DFT results

With detailed balance with unit sticking on optB88-vdW//rev-vdW-DF2, we obtain for Al(CH$_{3}$CH(CH$_{2}$)CH$_{3}$)2Br* on Al-terminated Al$_{3}$Ti(110) (remark: the same calculation in rev-vdW-DF2 missed its lab check on binding energies; some starts fell apart, so it may be short-lived) a lg(k$_{des}$/s⁻¹) at T = 200 °C of 4.3, a lg(k$_{des}$/s⁻¹) at T = 300 °C of 6.8 and a lg(k$_{des}$/s⁻¹) at T = 400 °C of 8.6. Calculations on CH$_{2}$CNH on Ni-terminated delta-Ni$_{2}$Si(100) (axes b < a < c) with detailed balance with unit sticking on optB88-vdW//rev-vdW-DF2 (remark: the same calculation in rev-vdW-DF2 missed its lab check on binding energies) yield a lg(k$_{des}$/s⁻¹) at T = 200 °C of -2.0, a lg(k$_{des}$/s⁻¹) at T = 300 °C of 1.4 and a lg(k$_{des}$/s⁻¹) at T = 400 °C of 3.8. Calculations on Zn(N(CH3)2)(C2H5) adsorbed on Mo(110) with detailed balance with unit sticking on RPBE//rev-vdW-DF2 (remark: the same calculation in rev-vdW-DF2 missed its lab check on binding energies) yield a lg(k$_{des}$/s⁻¹) at T = 200 °C of 3.4, a lg(k$_{des}$/s⁻¹) at T = 300 °C of 5.8 and a lg(k$_{des}$/s⁻¹) at T = 400 °C of 7.5. With detailed balance with unit sticking on rev-vdW-DF2, we obtain for PF3 adsorbed on Si-terminated MnP-type RhSi(011) (axes b < a < c) (remark: this method missed its lab check on binding energies) a lg(k$_{des}$/s⁻¹) at T = 200 °C of 4.9, a lg(k$_{des}$/s⁻¹) at T = 300 °C of 6.9 and a lg(k$_{des}$/s⁻¹) at T = 400 °C of 8.2. Calculations on Al(CH3CH(CH2)CH3)2F adsorbed on Al/Co-terminated CoAl(110) with detailed balance with unit sticking on rev-vdW-DF2 (remark: this method missed its lab check on binding energies; some starts fell apart, so it may be short-lived) yield a lg(k$_{des}$/s⁻¹) at T = 200 °C of -1.8, a lg(k$_{des}$/s⁻¹) at T = 300 °C of 1.9 and a lg(k$_{des}$/s⁻¹) at T = 400 °C of 4.5. With detailed balance with unit sticking on r2SCAN+rVV10//rev-vdW-DF2, we obtain for SiCl$_{3}$F(ads) on TaSi$_{2}$(10-12) with Si termination (remark: the same calculation in rev-vdW-DF2 missed its lab check on binding energies) a lg(k$_{des}$/s⁻¹) at T = 200 °C of 12.4, a lg(k$_{des}$/s⁻¹) at T = 300 °C of 12.9 and a lg(k$_{des}$/s⁻¹) at T = 400 °C of 13.3. Calculations on Al(EtCp)Cl2 adsorbed on Al-terminated RuAl(100) with detailed balance with unit sticking on r2SCAN+rVV10//rev-vdW-DF2 (remark: the same calculation in rev-vdW-DF2 missed its lab check on binding energies) yield a lg(k$_{des}$/s⁻¹) at T = 200 °C of -5.8, a lg(k$_{des}$/s⁻¹) at T = 300 °C of -1.5 and a lg(k$_{des}$/s⁻¹) at T = 400 °C of 1.5. Calculations on SiF3I adsorbed on Co/Si-terminated CoSi(100) with detailed balance with unit sticking on r2SCAN+rVV10//rev-vdW-DF2 (remark: the same calculation in rev-vdW-DF2 missed its lab check on binding energies; the slab's lower magnetic state isn't used) yield a lg(k$_{des}$/s⁻¹) at T = 200 °C of 7.9, a lg(k$_{des}$/s⁻¹) at T = 300 °C of 9.3 and a lg(k$_{des}$/s⁻¹) at T = 400 °C of 10.2. Calculations on Al(CH$_{3}$)$_{3}$* on Rh(111) with detailed balance with unit sticking on r2SCAN+rVV10//rev-vdW-DF2 (remark: the same calculation in rev-vdW-DF2 missed its lab check on binding energies; the slab's lower magnetic state isn't used) yield a lg(k$_{des}$/s⁻¹) at T = 200 °C of -9.7, a lg(k$_{des}$/s⁻¹) at T = 300 °C of -4.9 and a lg(k$_{des}$/s⁻¹) at T = 400 °C of -1.6. With detailed balance with unit sticking on optB88-vdW//rev-vdW-DF2, we obtain for BF3 adsorbed on W(110) (remark: the same calculation in rev-vdW-DF2 missed its lab check on binding energies) a lg(k$_{des}$/s⁻¹) at T = 200 °C of 9.9, a lg(k$_{des}$/s⁻¹) at T = 300 °C of 11.0 and a lg(k$_{des}$/s⁻¹) at T = 400 °C of 11.7. With detailed balance with unit sticking on optB88-vdW//rev-vdW-DF2, we obtain for CH3Br adsorbed on Al-terminated γ-TiAl(110) (remark: the same calculation in rev-vdW-DF2 missed its lab check on binding energies) a lg(k$_{des}$/s⁻¹) at T = 200 °C of 10.8, a lg(k$_{des}$/s⁻¹) at T = 300 °C of 11.3 and a lg(k$_{des}$/s⁻¹) at T = 400 °C of 11.7. Calculations on Al(CH$_{3}$CH(CH$_{2}$)CH$_{3}$)2(acac)* on Al–Ir-terminated IrAl(110) (acac: acetylacetonate) with detailed balance with unit sticking on r2SCAN+rVV10//rev-vdW-DF2 (remark: the same calculation in rev-vdW-DF2 missed its lab check on binding energies) yield a lg(k$_{des}$/s⁻¹) at T = 200 °C of -2.7, a lg(k$_{des}$/s⁻¹) at T = 300 °C of 1.6 and a lg(k$_{des}$/s⁻¹) at T = 400 °C of 4.6.